DFT results

Compound & Symmetry & Functional & E_form [eV atom⁻¹] \\
\hline
MoTiSi2 & P2_1, monoclinic & r2SCAN & -0.47 \\
LaMoGa & Pmma & r2SCAN & -0.42 \\